DFT results

When V_Mn[0] in Ca1 Mn1 Se3 Sr1 (Cmcm, orthorhombic) (36-atom supercell) is calculated with PBEsol+DMFT (remark: not the ground state), the max. long-lived d moment (PM state) is 4.689 Bohr magnetons and the instantaneous d-shell moment (maximum over sites) is 4.724 Bohr magnetons. When Ag_Mn (next to 4 Mn and 4 Si) in D03 trimanganese silicide (sublattice concentration 1/24) is calculated with PBEsol+DMFT, the max. long-lived d moment (PM state) is 2.296 Bohr magnetons and the instantaneous d-shell moment (maximum over sites) is 2.748 Bohr magnetons. We ran PBEsol+DMFT on Mn6Sn2CN (C2/m) and found that its max. long-lived d moment (PM state) is 2.784 Bohr magnetons and its instantaneous d-shell moment (maximum over sites) is 3.139 Bohr magnetons. We ran PBEsol+DMFT on Bi_Sn in Co1 Na2 O4 Sn1 (P2/m, monoclinic) (sublattice concentration 1/4) and found that its max. long-lived d moment (PM state) is 2.904 Bohr magnetons and its instantaneous d-shell moment (maximum over sites) is 2.933 Bohr magnetons. We ran PBEsol+DMFT on Asᵢ[0] in As1 I6 Mn1 Tl1 (P312, trigonal) (27-atom supercell) and found that its max. long-lived d moment (PM state) is 4.858 Bohr magnetons and its instantaneous d-shell moment (maximum over sites) is 4.872 Bohr magnetons. We ran PBEsol+DMFT on Fe_Mo in Mo2 S8 W1 Zr1 (P6̄m2, hexagonal) (sublattice concentration 1/6) and found that its max. long-lived d moment (PM state) is 0.815 Bohr magnetons and its instantaneous d-shell moment (maximum over sites) is 1.863 Bohr magnetons. When As_Fe (next to 8 Fe) in triiron aluminide (Fm3̄m, cubic) (sublattice concentration 1/24) is calculated with PBEsol+DMFT, the max. long-lived d moment (PM state) is 2.230 Bohr magnetons and the instantaneous d-shell moment (maximum over sites) is 2.548 Bohr magnetons. We ran PBEsol+DMFT on the (110) surface of NbRu2Fe (P4/mmm) (6.6 Å film) and found that its max. long-lived d moment (PM state) is 2.655 Bohr magnetons and its instantaneous d-shell moment (maximum over sites) is 2.857 Bohr magnetons. When Taᵢ[0] in O4 Ta1 V1 (P2/c, monoclinic) (24-atom supercell) is calculated with PBEsol+DMFT, the max. long-lived d moment (PM state) is 2.858 Bohr magnetons and the instantaneous d-shell moment (maximum over sites) is 2.970 Bohr magnetons. We ran PBEsol+DMFT on Fe_Bi in Bi2 S6 Ta3 (P6₃/mcm, hexagonal) (sublattice concentration 1/8) and found that its max. long-lived d moment (PM state) is 2.771 Bohr magnetons and its instantaneous d-shell moment (maximum over sites) is 2.889 Bohr magnetons. When O substituting for N in Ti2InN (R3m) (1 in 7) is calculated with PBEsol+DMFT, the max. long-lived d moment (PM state) is 0.137 Bohr magnetons and the instantaneous d-shell moment (maximum over sites) is 1.580 Bohr magnetons. When Rh_Ge in D019 Mn₃Ge (sublattice concentration 1/6) is calculated with PBEsol+DMFT, the max. long-lived d moment (PM state) is 3.483 Bohr magnetons and the instantaneous d-shell moment (maximum over sites) is 3.656 Bohr magnetons.